Simulation summary

MnAl<sub>2</sub> [Cmcm] was studied in PBEsol+DMFT (remark: not the ground state), where its largest local d moment surviving at long times in the paramagnet equals 1.978 Bohr magnetons and its largest instantaneous d-shell magnetic moment equals 2.600 Bohr magnetons. Within PBEsol+DMFT, MnAu<sub>4</sub>Al<sub>2</sub> [I4/mmm] is found to have a largest local d moment surviving at long times in the paramagnet of 3.409 Bohr magnetons and a largest instantaneous d-shell magnetic moment of 3.572 Bohr magnetons. Within PBEsol+DMFT, monoclinic AlNbO<sub>4</sub> is found to have a largest local d moment surviving at long times in the paramagnet of 0.000 Bohr magnetons and a largest instantaneous d-shell magnetic moment of 1.371 Bohr magnetons. Within PBEsol+DMFT, a neutral selenium monovacancy (next to 1 Mo and 2 V) in WMo<sub>2</sub>VSe<sub>8</sub> [Pmm2] (24-atom simulation cell) is found to have a largest local d moment surviving at long times in the paramagnet of 0.791 Bohr magnetons and a largest instantaneous d-shell magnetic moment of 1.999 Bohr magnetons. Within PBEsol+DMFT, the FePd<sub>3</sub>Cu (001) surface [Cmcm] (3.9 Å thick film) is found to have a largest local d moment surviving at long times in the paramagnet of 3.018 Bohr magnetons and a largest instantaneous d-shell magnetic moment of 3.106 Bohr magnetons. Mn<sub>4</sub>OsGe [Cmmm] was studied in PBEsol+DMFT, where its largest local d moment surviving at long times in the paramagnet equals 3.197 Bohr magnetons and its largest instantaneous d-shell magnetic moment equals 3.449 Bohr magnetons. A chromium-on-tin substitution in stannite-type Ag<sub>2</sub>ZnSnS<sub>4</sub> (1/4 substitution) was studied in PBEsol+DMFT, where its largest local d moment surviving at long times in the paramagnet equals 2.240 Bohr magnetons and its largest instantaneous d-shell magnetic moment equals 2.663 Bohr magnetons. Ru<sub>4</sub>Si<sub>3</sub>Ge<sub>3</sub> [C222] was studied in PBEsol+DMFT, where its largest local d moment surviving at long times in the paramagnet equals 0.000 Bohr magnetons and its largest instantaneous d-shell magnetic moment equals 1.440 Bohr magnetons. MnAgAl2 [P4/mmm] was studied in PBEsol+DMFT, where its largest local d moment surviving at long times in the paramagnet equals 2.470 Bohr magnetons and its largest instantaneous d-shell magnetic moment equals 2.899 Bohr magnetons. Within PBEsol+DMFT, Zn substituting for Pt (next to 4 Au and 8 Pt) in CrPt6Au [P4/mmm] (1 in 24) is found to have a largest local d moment surviving at long times in the paramagnet of 3.286 Bohr magnetons and a largest instantaneous d-shell magnetic moment of 3.581 Bohr magnetons. Mo<sub>4</sub>W<sub>2</sub>Si<sub>3</sub> [C2] was studied in PBEsol+DMFT, where its largest local d moment surviving at long times in the paramagnet equals 0.090 Bohr magnetons, its largest instantaneous d-shell magnetic moment equals 1.761 Bohr magnetons and its quasiparticle mass enhancement equals 1.075. La<sub>2</sub>Ni<sub>2</sub>GeAs [P-6m2] was studied in PBEsol+DMFT, where its largest local d moment surviving at long times in the paramagnet equals 0.091 Bohr magnetons and its largest instantaneous d-shell magnetic moment equals 1.019 Bohr magnetons.